Relaxed structures from a DFT study of interstitial O near the interface of amorphous Al2O3 on amorphous InGaZnO4

They can include metastable forms and reference structures, such as a clean host or a free molecule. Learned potentials proposed many of the starting structures, and made any amorphous part.

A periodic cell (Al52Ga20In20O159Zn20, charge -2), relaxed in r2SCAN:
271
Lattice="11 0 0 0 11 0 0 0 25.6374" pbc="T T T"
O 7.624 9.504 0.216
Ga 8.405 3.766 0.281
O 0.29 9.93 0.27
In 2.716 3.982 0.376
Zn 3.498 0.523 0.696
Zn 6.893 0.165 0.776
O 5.822 7.333 0.823
Ga 5.78 5.404 1.139
In 0.042 6.131 1.115
In 3.66 7.576 1.074
O 1.456 7.723 1.125
In 9.427 9.066 1.068
O 5.819 3.196 1.219
O 9.093 5.318 1.157
O 3.918 5.444 1.255
O 3.069 2.235 1.59
O 9.134 2.661 1.608
Zn 0.055 2.913 1.591
O 3.378 9.815 1.641
O 0.436 0.979 1.739
Zn 1.497 9.636 1.853
O 1.001 4.484 2.152
O 5.882 0.26 2.473
O 8.845 10.565 2.541
Ga 5.891 2.103 2.617
O 9.691 7.552 2.556
O 6.466 5.548 2.921
Zn 8.549 5.806 2.977
Ga 10.419 0.318 3.108
O 4.362 7.705 3.12
Ga 2.891 2.041 3.394
Zn 8.921 2.859 3.502
O 0.449 9.731 3.505
In 4.36 9.883 3.523
O 1.124 6.728 3.703
O 7.23 2.086 3.88
O 4.641 2.676 3.89
Ga 1.39 4.877 3.935
Zn 5.048 4.68 4.006
Ga 10.795 7.977 3.974
O 2.962 0.374 4.124
In 7.483 10.914 4.239
O 1.683 3.007 4.339
O 9.401 4.525 4.291
Zn 2.937 7.125 4.285
In 6.111 7.322 4.311
O 10.146 1.445 4.534
O 3.255 5.184 4.543
O 6.109 9.378 4.523
Zn 1.668 10.197 5
O 7.992 6.891 5.058
O 3.025 8.846 5.142
Ga 5.737 2.392 5.525
Zn 0.106 2.945 5.602
O 6.201 4.198 5.57
O 8.84 10.104 5.652
O 10.718 8.103 5.771
O 0.873 4.891 5.853
O 6.611 0.875 5.99
In 8.314 4.965 5.988
O 5.097 6.795 6.12
In 2.8 4.01 6.324
O 4.13 2.292 6.553
In 9.879 0.537 6.717
Zn 0.338 6.504 6.722
In 8.754 8.232 6.673
O 0.937 10.713 6.717
In 3.947 8.275 6.944
O 9.698 2.657 7.028
Zn 2.74 0.891 7.064
O 1.484 2.516 7.123
O 4.195 10.368 7.326
Zn 5.656 5.366 7.381
O 9.471 6.241 7.393
O 1.824 7.621 7.586
In 6.403 10.8 7.725
O 7.441 4.445 7.827
O 7.047 8.774 7.825
Ga 0.867 9.224 7.845
O 3.981 4.483 7.994
O 8.437 0.404 8.308
In 8.059 2.56 8.526
Ga 4.37 2.696 8.517
O 10.161 8.904 8.478
O 6.037 1.885 8.605
In 0.255 3.063 8.741
Zn 8.584 5.509 9.033
O 3.303 1.156 9.066
O 4.21 8.296 9.066
O 10.948 1.018 9.177
Ga 3.87 10.191 9.221
O 5.911 6.086 9.271
O 1.957 9.729 9.33
O 9.487 3.818 9.648
Zn 2.269 7.552 9.566
In 6.318 8.12 9.675
O 5.664 10.403 9.855
Zn 1.6 0.54 9.987
O 1.677 3.887 10.003
Ga 9.997 7.908 10.066
O 8.331 7.048 10.214
In 9.399 0.157 10.275
Ga 4.701 5.248 10.343
O 4.513 3.386 10.369
O 0.489 6.905 10.357
Zn 6.021 1.335 10.528
O 7.939 1.699 10.587
O 3.197 6.351 10.758
Ga 2.857 2.991 11.191
O 9.728 9.34 11.233
O 2.155 1.364 11.608
In 1.189 5.309 11.602
In 9.182 2.949 11.702
O 3.405 9.305 11.793
O 5.909 8.432 11.93
O 5.437 5.875 12.02
Zn 7.548 6.323 11.987
Ga 4.235 7.463 11.957
O 10.14 0.961 12.148
O 5.193 1.207 12.232
O 0.025 3.575 12.277
Zn 5.027 10.297 12.325
O 8.145 4.589 12.431
O 2.813 4.181 12.575
Ga 0.829 1.2 12.87
Ga 9.778 8.992 13.056
O 8.297 7.805 13.194
Ga 2.263 9.052 13.248
Zn 4.358 4.864 13.447
O 0.503 8.259 13.365
O 3.245 7.285 13.466
O 0.446 5.599 13.575
Ga 5.982 1.987 13.656
O 7.851 2.147 13.701
Ga 6.67 8.422 13.778
O 1.471 10.704 13.763
O 5.905 3.795 14.021
O 6.262 10.19 14.032
Al 0.051 3.941 14.072
Al 7.766 4.065 14.078
O 0.639 2.234 14.351
O 9.478 10.088 14.519
Al 0.565 6.959 14.604
O 9.42 3.744 14.841
In 9.241 1.209 15.02
O 7.489 5.557 15.05
O 3.009 9.177 15.046
O 5.685 7.557 15.141
O 5.293 1.407 15.298
Al 3.622 7.459 15.295
O 4.126 5.635 15.369
O 10.119 7.303 15.525
Al 1.835 10.406 15.509
O 1.933 6.708 15.648
O 3.003 3.324 15.74
Al 6.146 10.89 15.668
O 0.678 4.21 15.888
Al 5.857 5.57 15.864
Al 2.405 4.994 16.042
Al 9.752 9.025 15.956
Al 1.335 2.45 16.067
Al 8.585 6.502 16.142
O 7.733 0.382 16.293
O 2.149 0.91 16.264
Al 4.512 2.665 16.338
O 8.123 8.325 16.308
O 0.393 9.678 16.32
O 10.536 1.908 16.613
O 5.402 9.639 16.64
Al 9.787 3.677 16.695
O 5.631 4.009 16.814
Al 6.451 8.19 16.884
O 8.172 2.867 17.096
O 9.242 5.31 17.24
O 6.678 6.411 17.264
O 3.877 7.626 17.279
O 2.684 10.092 17.743
O 4.22 1.714 17.767
O 2.343 5.199 17.821
Al 7.679 1.209 17.931
Al 4.176 9.275 17.855
O 1.557 2.564 18.032
Al 6.936 3.749 17.983
Al 0.925 9.566 18.034
Al 2.575 0.97 18.108
Al 2.652 6.848 18.322
O 6.34 0.025 18.494
O 10.386 3.586 18.521
O 1.24 7.876 18.458
Al 10.832 1.803 18.583
O 10.15 9.147 18.559
O 6.603 8.373 18.689
O 0.812 0.203 18.798
O 9.217 0.878 18.802
Al 1.178 4.235 18.813
O 6.577 2.336 18.904
Al 7.157 6.682 19.07
Al 5.177 1.286 19.239
Al 9.394 5.052 19.195
O 7.411 4.815 19.296
O 8.915 6.853 19.29
Al 10.617 7.5 19.299
O 0.192 5.716 19.467
Al 9.444 10.345 19.648
O 4.495 9.306 19.683
O 3.386 0.82 19.834
Al 6.375 9.814 19.803
O 3.409 6.723 19.919
O 0.499 1.963 20.389
O 2.092 4.133 20.384
O 5.932 6.447 20.39
O 7.997 9.986 20.483
Al 0.935 0.241 20.69
Al 4.771 7.762 20.744
O 5.724 0.465 20.836
O 2.001 9.763 20.84
O 9.537 4.661 20.948
Al 3.687 10.44 20.931
O 10.948 7.728 21.012
Al 6.018 4.837 21.096
Al 2.88 5.538 21.136
O 10.375 10.519 21.097
O 5.591 3.122 21.153
Al 1.372 2.953 21.511
Al 10.897 5.867 21.518
O 6.128 8.814 21.514
Al 6.566 1.766 21.768
Al 1.558 8.201 21.776
O 4.297 4.943 21.98
O 1.623 6.342 22.031
O 3.551 8.177 22.027
Al 7.613 9.559 22.144
O 8.187 2.38 22.33
O 1.021 0.531 22.505
O 2.804 2.43 22.485
Al 8.849 4.224 22.5
O 7.157 4.954 22.497
O 0.407 3.905 22.576
Al 4.357 3.277 22.72
O 3.881 10.873 22.719
Al 10.606 10.276 22.857
O 9.816 6.018 22.969
O 9.105 9.077 22.978
O 7.2 0.07 23.091
Al 2.508 0.847 23.283
O 5.557 1.943 23.279
O 0.785 8.931 23.298
Al 4.196 8.127 23.649
Al 5.41 0.056 23.717
Al 9.369 7.485 23.75
Al 8.443 1.352 23.791
Al 6.648 5.859 23.907
O 5.198 6.753 23.918
O 9.973 0.49 24.169
O 5.424 9.318 24.25
O 9.333 3.761 24.254
Al 0.128 3.938 24.273
O 7.703 7.234 24.293
O 4.231 3.497 24.574
O 2.879 8.196 24.789
O 2.148 0.523 24.942
Al 1.087 8.451 25.024
Al 5.701 2.549 25.137
O 7.508 1.956 25.196
O 1.099 5.12 25.161
O 10.353 7.662 25.227
Al 6.544 8.27 25.172
O 0.566 2.565 25.301
O 6.79 4.731 25.279
O 5.204 0.759 25.397
Al 0.431 0.757 25.484

A periodic cell (Al52Ga20In20O159Zn20), relaxed in r2SCAN:
271
Lattice="11 0 0 0 11 0 0 0 25.6374" pbc="T T T"
O 7.618 9.509 0.261
O 0.329 9.924 0.291
Ga 8.33 3.8 0.418
In 2.613 3.944 0.524
Zn 6.956 0.268 0.682
Zn 3.598 0.523 0.704
O 5.749 7.19 0.676
Ga 5.723 5.303 1.143
In 3.619 7.513 1.092
O 1.439 7.718 1.139
In 9.456 9.099 1.099
O 5.872 3.205 1.209
O 9.03 5.356 1.184
In 0.005 6.147 1.165
O 3.871 5.392 1.343
O 3.124 2.188 1.643
O 3.398 9.777 1.581
O 9.108 2.66 1.657
Zn 0.011 2.89 1.692
O 0.45 0.975 1.799
Zn 1.528 9.624 1.878
O 0.98 4.47 2.171
O 5.809 0.269 2.305
Ga 5.839 2.079 2.599
O 9.718 7.551 2.559
O 8.874 10.567 2.562
O 6.442 5.535 2.909
Zn 8.523 5.828 3.041
O 4.376 7.691 3.097
Ga 10.447 0.289 3.173
Ga 2.891 2.002 3.44
O 0.483 9.711 3.529
In 4.378 9.868 3.466
Zn 8.885 2.823 3.569
O 1.141 6.703 3.698
O 7.196 2.016 3.85
O 4.638 2.657 3.91
Zn 5.048 4.666 4.025
Ga 1.391 4.856 3.966
Ga 10.823 7.959 3.986
O 2.981 0.325 4.122
O 1.662 2.978 4.343
O 9.397 4.499 4.298
Zn 2.96 7.097 4.29
In 6.109 7.314 4.312
In 7.513 10.902 4.255
O 6.137 9.378 4.439
O 10.128 1.431 4.572
O 3.252 5.159 4.571
O 8.005 6.864 5.014
Zn 1.707 10.16 5.037
O 3.061 8.812 5.14
Ga 5.731 2.365 5.537
Zn 0.114 2.914 5.638
O 6.215 4.168 5.566
O 8.858 10.082 5.658
O 10.731 8.079 5.778
O 0.866 4.866 5.87
O 6.629 0.863 6.005
In 8.315 4.948 5.995
O 5.113 6.779 6.117
In 2.796 4.003 6.361
O 4.125 2.281 6.569
Zn 0.334 6.481 6.738
In 8.759 8.213 6.669
O 0.94 10.704 6.732
In 9.873 0.506 6.754
In 3.957 8.253 6.956
Zn 2.742 0.872 7.096
O 9.709 2.627 7.067
O 1.488 2.501 7.159
O 4.195 10.349 7.344
Zn 5.663 5.344 7.376
O 9.456 6.228 7.391
O 1.83 7.596 7.586
In 6.399 10.788 7.737
O 7.44 4.423 7.827
O 7.034 8.759 7.793
Ga 0.871 9.199 7.839
O 3.988 4.475 8.021
O 8.434 0.385 8.343
O 10.158 8.882 8.448
In 8.055 2.546 8.534
Ga 4.365 2.679 8.531
O 6.033 1.872 8.609
In 0.242 3.049 8.768
Zn 8.561 5.503 9.033
O 3.309 1.134 9.091
O 4.215 8.27 9.077
Ga 3.868 10.159 9.242
O 10.935 1.025 9.277
O 5.923 6.07 9.264
O 1.951 9.704 9.33
Zn 2.246 7.526 9.562
O 9.471 3.824 9.67
In 6.325 8.107 9.652
O 5.67 10.381 9.87
Zn 1.613 0.508 10.001
O 1.652 3.892 10.025
Ga 9.988 7.899 10.034
O 8.316 7.055 10.201
In 9.365 0.17 10.332
Ga 4.681 5.247 10.309
O 4.503 3.381 10.381
O 0.466 6.886 10.352
Zn 6.001 1.331 10.52
O 7.918 1.711 10.606
O 3.18 6.338 10.755
Ga 2.851 3.006 11.2
O 9.73 9.331 11.209
O 2.13 1.385 11.614
In 1.152 5.294 11.61
In 9.136 2.989 11.706
O 3.404 9.321 11.756
Ga 4.222 7.464 11.928
O 5.906 8.418 11.932
O 5.419 5.871 11.999
Zn 7.505 6.332 11.955
O 5.165 1.204 12.217
O 10.048 0.949 12.289
O 0.004 3.518 12.331
Zn 5.045 10.289 12.277
O 8.15 4.637 12.472
O 2.777 4.185 12.598
Ga 0.8 1.258 12.849
Ga 9.781 8.933 13.009
O 8.289 7.772 13.196
Ga 2.267 9.096 13.218
O 0.523 8.264 13.341
Zn 4.346 4.88 13.425
O 0.342 5.609 13.547
O 3.246 7.324 13.451
Ga 5.972 2.003 13.61
O 7.835 2.188 13.676
O 1.452 10.741 13.738
Ga 6.665 8.42 13.761
O 5.867 3.795 14.021
O 6.269 10.193 14.004
Al 10.956 3.968 14.116
Al 7.703 4.099 14.091
O 0.443 2.18 14.4
O 9.478 10.028 14.457
Al 0.577 6.962 14.567
In 9.368 1.154 14.751
O 9.319 3.783 14.936
O 3.009 9.223 15.03
O 7.417 5.592 15.088
O 5.673 7.637 15.18
O 5.325 1.43 15.28
Al 3.612 7.498 15.265
O 4.121 5.67 15.351
O 10.144 7.29 15.519
Al 1.81 10.435 15.479
O 1.934 6.728 15.622
Al 6.189 10.924 15.607
O 2.98 3.327 15.698
O 0.689 4.243 15.836
Al 5.812 5.656 15.922
Al 9.753 9.016 15.905
Al 2.413 5.009 16.003
Al 1.259 2.495 16.066
Al 8.617 6.5 16.081
O 7.835 0.361 16.161
O 2.06 0.953 16.238
Al 4.497 2.683 16.273
O 8.139 8.299 16.3
O 0.366 9.7 16.302
O 10.395 1.944 16.646
O 5.476 9.773 16.732
Al 9.611 3.621 16.77
O 5.577 4.044 16.835
Al 6.464 8.256 16.889
O 9.116 5.287 17.244
O 3.881 7.684 17.242
O 7.958 2.836 17.428
O 6.551 6.489 17.361
O 4.197 1.722 17.709
O 2.666 10.154 17.677
Al 7.904 1.1 17.758
O 2.383 5.213 17.793
Al 4.138 9.329 17.797
O 1.513 2.606 18.005
Al 0.918 9.611 18.007
Al 2.514 1.005 18.055
Al 6.757 3.883 18.114
Al 2.673 6.875 18.284
O 10.339 3.609 18.528
O 1.301 7.949 18.457
O 6.465 0.45 18.567
Al 10.834 1.832 18.605
O 10.178 9.181 18.594
O 6.727 8.562 18.683
O 0.831 0.234 18.788
O 9.274 0.855 18.817
Al 1.148 4.287 18.754
Al 7.198 6.84 19.079
Al 5.002 1.352 19.248
Al 9.421 5.14 19.156
O 7.434 4.935 19.334
O 0.206 5.789 19.286
O 8.954 6.935 19.284
Al 10.677 7.546 19.273
O 5.721 3.019 19.436
O 4.525 9.417 19.61
Al 9.472 10.349 19.703
O 3.287 0.897 19.813
Al 6.384 9.985 19.785
O 3.477 6.733 19.872
O 0.451 1.952 20.392
O 1.975 4.139 20.381
O 6.008 6.559 20.423
O 7.978 10.193 20.535
Al 0.97 0.244 20.687
O 6.515 3.066 20.68
Al 4.797 7.839 20.718
O 5.575 0.57 20.814
O 9.656 4.775 20.905
O 2.069 9.797 20.856
Al 3.731 10.545 20.924
Al 6.273 4.898 20.994
Al 2.966 5.472 21.014
O 0.038 7.725 21.004
O 10.432 10.473 21.125
Al 1.262 2.962 21.531
Al 10.947 5.965 21.527
O 6.105 8.928 21.461
O 4.454 4.626 21.633
Al 1.641 8.228 21.787
Al 6.689 1.627 21.927
O 1.721 6.273 21.991
O 3.576 8.172 22.024
Al 7.581 9.627 22.156
O 8.347 2.342 22.376
O 7.326 4.939 22.444
O 1.042 0.567 22.504
Al 9.053 4.208 22.459
O 2.709 2.544 22.57
O 0.172 3.744 22.646
O 3.88 10.959 22.726
Al 4.193 3.437 22.948
Al 10.633 10.318 22.897
O 6.938 0.091 22.999
O 9.887 6.018 23.02
O 9.068 9.124 23.007
O 5.656 2.458 23.137
Al 2.501 0.907 23.325
O 0.797 8.935 23.305
O 5.105 6.426 23.626
Al 4.18 7.87 23.643
Al 6.672 5.79 23.841
Al 9.348 7.501 23.761
Al 5.33 10.801 23.75
Al 8.814 1.811 24.001
O 10.071 0.566 24.251
O 7.658 7.21 24.26
O 5.381 9.105 24.267
O 9.339 3.608 24.369
Al 0.146 3.918 24.369
O 4.119 3.52 24.715
O 2.856 8.016 24.76
O 2.191 0.525 24.974
Al 1.085 8.418 25.034
Al 5.744 2.641 25.052
O 5.196 0.817 25.203
O 7.523 1.935 25.223
O 6.755 4.641 25.207
O 1.061 5.152 25.191
O 10.319 7.686 25.241
Al 6.603 8.251 25.249
O 0.65 2.581 25.404
Al 0.507 0.749 25.57

A periodic cell (Al52Ga20In20O159Zn20), relaxed in r2SCAN:
271
Lattice="11 0 0 0 11 0 0 0 25.6374" pbc="T T T"
O 7.574 9.501 0.218
O 0.268 9.931 0.245
Ga 8.293 3.766 0.338
In 2.566 3.968 0.518
Zn 6.952 0.262 0.708
Zn 3.533 0.549 0.697
O 5.719 7.222 0.713
Ga 5.692 5.325 1.101
O 8.976 5.337 1.119
In 3.575 7.533 1.092
O 1.383 7.733 1.141
In 9.403 9.094 1.061
O 5.847 3.228 1.196
In 10.95 6.153 1.179
O 3.838 5.408 1.327
O 9.079 2.668 1.621
Zn 10.984 2.899 1.647
O 3.338 9.819 1.607
O 0.403 0.975 1.745
O 3.071 2.211 1.653
Zn 1.459 9.653 1.849
O 0.933 4.477 2.185
O 5.825 0.286 2.37
O 9.639 7.554 2.546
O 8.788 10.607 2.469
Ga 5.802 2.118 2.594
O 6.393 5.554 2.886
Zn 8.45 5.824 2.977
Ga 10.364 0.308 3.095
O 4.29 7.703 3.105
Ga 2.84 2.029 3.45
Zn 8.855 2.88 3.526
O 0.395 9.734 3.504
In 4.274 9.881 3.502
O 1.047 6.718 3.713
O 7.164 2.091 3.841
O 4.592 2.684 3.903
Zn 4.984 4.696 3.995
Ga 1.331 4.875 3.982
Ga 10.732 7.986 3.983
In 7.38 10.92 4.149
O 2.905 0.363 4.164
O 9.358 4.555 4.27
Zn 2.869 7.121 4.288
In 6.034 7.324 4.3
O 1.619 3.008 4.363
O 10.1 1.466 4.497
O 6.029 9.386 4.472
O 3.198 5.188 4.575
O 7.931 6.897 5.011
Zn 1.599 10.193 5.04
O 2.955 8.838 5.139
Ga 5.714 2.421 5.517
O 6.171 4.229 5.543
O 8.771 10.062 5.492
Zn 0.115 2.951 5.665
O 10.656 8.126 5.784
O 0.844 4.908 5.907
O 6.581 0.887 5.953
In 8.278 4.989 5.975
O 5.051 6.821 6.125
In 2.784 4.052 6.397
In 9.769 0.543 6.509
O 4.135 2.332 6.591
In 8.669 8.241 6.614
Zn 0.283 6.533 6.747
O 0.826 10.749 6.732
In 3.88 8.294 6.944
O 9.71 2.63 7.027
Zn 2.733 0.927 7.099
O 1.487 2.521 7.171
O 4.14 10.396 7.316
Zn 5.646 5.391 7.373
O 9.401 6.297 7.395
O 1.746 7.675 7.606
In 6.345 10.822 7.685
O 7.422 4.428 7.802
O 7.023 8.809 7.802
Ga 0.806 9.284 7.885
O 3.994 4.512 8.041
O 8.426 0.407 8.161
In 8.077 2.551 8.518
O 6.066 1.876 8.646
Ga 4.401 2.709 8.553
O 10.105 9.032 8.597
In 0.242 3.046 8.795
Zn 8.53 5.511 9.032
O 3.314 1.167 9.111
O 4.188 8.323 9.053
Ga 3.864 10.218 9.227
O 5.923 6.109 9.259
O 1.941 9.755 9.34
O 10.931 1.106 9.51
O 9.44 3.81 9.639
Zn 2.249 7.599 9.574
In 6.3 8.143 9.662
O 5.68 10.397 9.827
O 1.71 3.883 9.985
In 9.341 10.938 10.023
Zn 1.627 0.514 10.093
Ga 9.983 7.894 10.111
O 8.312 7.066 10.216
Ga 4.686 5.271 10.316
O 4.546 3.403 10.377
O 0.482 6.912 10.351
Zn 6.092 1.287 10.567
O 8.049 1.523 10.585
O 3.196 6.395 10.75
Ga 2.885 2.984 11.178
O 9.756 9.354 11.287
In 1.223 5.32 11.569
O 2.193 1.371 11.677
In 9.201 2.858 11.707
O 3.402 9.347 11.811
Zn 7.523 6.272 11.949
O 5.908 8.461 11.937
O 5.434 5.908 11.997
Ga 4.231 7.493 11.957
O 10.986 3.663 12.219
O 5.221 1.223 12.257
O 8.117 4.532 12.366
Zn 5.023 10.319 12.371
O 2.845 4.213 12.518
O 10.132 1.054 12.708
Ga 0.953 1.247 13.013
Ga 9.804 8.911 13.085
O 8.31 7.723 13.202
Ga 2.302 9.1 13.303
Zn 4.355 4.879 13.409
O 0.56 8.262 13.389
O 3.273 7.335 13.493
O 0.624 5.606 13.607
Ga 5.938 2.04 13.706
O 7.796 2.188 13.727
Ga 6.694 8.404 13.752
O 1.531 10.731 13.887
O 5.887 3.852 14.037
Al 0.108 3.984 14.007
Al 7.787 4.052 14.033
O 6.266 10.161 14.04
O 1.035 2.503 14.303
Al 0.669 6.97 14.625
O 9.497 9.924 14.565
In 9.336 1.072 14.728
O 9.487 3.822 14.776
O 7.498 5.546 15.035
O 3.107 9.208 15.098
O 5.743 7.548 15.184
O 4.124 5.66 15.336
Al 3.658 7.481 15.314
O 5.331 1.415 15.386
O 10.218 7.239 15.573
Al 1.936 10.417 15.624
O 1.985 6.756 15.736
Al 6.214 10.891 15.65
Al 5.835 5.595 15.779
O 3.088 3.366 15.858
Al 8.668 6.48 16.027
Al 9.827 8.97 16.034
O 7.859 0.345 16.142
Al 1.417 2.496 16.064
O 0.689 4.256 16.057
Al 2.464 5.024 16.082
O 2.24 0.964 16.309
O 10.564 1.873 16.417
Al 4.595 2.697 16.445
O 8.185 8.225 16.352
O 0.463 9.657 16.37
Al 9.871 3.6 16.607
O 5.525 9.675 16.722
O 5.752 4.031 16.785
Al 6.497 8.145 16.904
O 8.18 2.864 17.061
O 8.979 5.173 17.195
O 6.644 6.322 17.336
O 3.96 7.638 17.288
Al 7.312 4.306 17.585
Al 8.009 1.228 17.67
O 2.74 10.14 17.73
Al 4.208 9.287 17.834
O 2.515 5.197 17.856
O 4.261 1.845 17.955
O 1.544 2.57 18.059
Al 0.977 9.572 18.085
Al 2.596 1.011 18.15
Al 2.719 6.865 18.327
O 6.6 0.074 18.406
O 10.333 3.515 18.48
Al 10.903 1.799 18.648
O 1.354 7.932 18.555
O 10.18 9.097 18.574
O 9.363 0.811 18.71
Al 1.163 4.294 18.659
O 6.685 8.413 18.7
O 0.883 0.207 18.826
O 6.708 1.493 18.898
O 0.133 5.739 18.959
Al 7.183 6.716 19.125
Al 9.459 5.033 19.205
O 7.449 4.698 19.317
O 8.922 6.814 19.324
Al 10.671 7.44 19.282
Al 4.97 1.672 19.587
O 4.522 9.317 19.642
Al 9.46 10.316 19.649
Al 6.365 9.841 19.833
O 3.43 6.728 19.949
O 3.236 0.935 19.968
O 0.434 1.932 20.449
O 1.904 4.221 20.357
O 5.93 6.384 20.355
O 7.98 10.145 20.515
O 5.778 2.909 20.642
Al 0.986 0.218 20.713
Al 4.8 7.743 20.742
O 5.552 0.367 20.771
Al 6.095 4.672 20.866
O 9.735 4.709 20.95
O 2.053 9.749 20.858
Al 3.739 10.475 20.935
O 0.055 7.512 21.016
Al 2.906 5.494 21.09
O 10.433 10.413 21.08
Al 1.294 2.997 21.495
O 6.177 8.774 21.459
Al 6.558 1.672 21.837
O 4.331 4.683 21.759
Al 0.009 5.803 21.801
Al 1.626 8.182 21.782
O 3.594 8.213 22.026
Al 7.577 9.617 22.149
O 1.764 6.3 22.158
O 8.223 2.363 22.264
O 7.165 4.887 22.343
Al 8.846 4.215 22.405
O 1.008 0.489 22.531
O 2.693 2.477 22.53
O 0.42 3.984 22.639
O 3.877 10.942 22.745
Al 10.599 10.271 22.865
O 6.934 0.107 22.973
Al 4.136 3.398 22.959
O 9.049 9.1 23.003
O 9.758 5.954 23.094
O 5.585 2.386 23.184
Al 2.476 0.864 23.309
O 0.749 8.882 23.285
O 5.036 6.476 23.709
Al 4.135 7.928 23.657
Al 6.582 5.783 23.763
Al 9.276 7.484 23.774
Al 5.333 10.847 23.769
Al 8.704 1.759 23.884
O 9.993 0.557 24.18
O 9.303 3.56 24.216
O 7.583 7.192 24.22
Al 0.096 3.95 24.336
O 5.351 9.143 24.266
O 4.056 3.493 24.727
O 2.817 8.078 24.782
O 2.146 0.542 24.969
Al 1.034 8.415 25.022
Al 5.698 2.637 25.059
O 6.704 4.633 25.143
O 7.498 1.956 25.194
O 0.989 5.164 25.222
O 10.265 7.676 25.239
Al 6.546 8.239 25.222
O 5.187 0.809 25.265
O 0.575 2.589 25.35
Al 0.439 0.759 25.506
